DFT results

r²SCAN with semicore states run on amorphous indium-zinc oxide (2:1 In:Zn), O atom (bonded to 2 In and 2 Zn at 1.96 to 2.30 Å), quenched, defect-free, sample ID 8 (remark: such values missed their lab check; a learned potential made the glass) finished: ¹⁷O C_Q = 1.87 MHz